Calculated properties

| compound | theory | ΔH_rxn(298 K) [eV] |
|---|---|---|
| reaction Ir(CH2CHCH2)(CO)3(g) + 7 H2O2(g) → Ir(s) + 3 CO2(g) + 3 CO(g) + 3/2 H2(g) + 8 H2O(g) | CCSD(T) with measured sublimation enthalpies | -21.92 |
| the reaction MoCl5(g) + 13/3 SiH3Cl(g) → MoSi2(s) + 7/3 SiCl4(g) + 13/2 H2(g) | CCSD(T) with measured sublimation enthalpies and rev-vdW-DF2's formation energy of the solid | -7.09 |